DFT results

r²SCAN predicts that the (10-11) surface plane of C40 chromium disilicide (a half-occupied layer of Si termination above Si, from the bulk band edges) has an electron affinity of 4.21 eV.
r²SCAN predicts that the (001) surface plane of SrCaSn (space group Pnma) (Sr termination above Sn, from the bulk band edges) has an electron affinity of 2.03 eV.
HSE gives the (101) surface plane of YSbF₈ (space group P2₁/m) (2 F termination above 2 F and F, from the bulk band edges) an electron affinity of 4.91 eV.
r²SCAN gives the (33-1) surface plane of Mg₂CdO₃ (space group Cc) (O termination above Mg₂CdO, from the bulk band edges) an electron affinity of 3.74 eV.
r2SCAN+U gives the (100) surface plane of FeB₄O₇ (space group P2₁/m) (BO termination above 3 O, from the bulk band edges) an electron affinity of 2.36 eV.
r²SCAN predicts that the (1110) surface plane of ordered ZnSe₀.₂S₀.₈ (space group I-4m2) (Zn₅SeS₄ termination above Zn₅SeS₄, from the bulk band edges) has an electron affinity of 3.75 eV.
r²SCAN predicts that the (110) surface of ZnBeS2 (space group Pna21) (ending in BeS over BeS, from the bulk band edges) has an electron affinity of 2.55 eV.
HSE predicts that the (110) surface plane of antifluorite rubidium sulphide (a half-occupied layer of Rb₂S termination above Rb₂S, from the bulk band edges) has an electron affinity of 1.02 eV.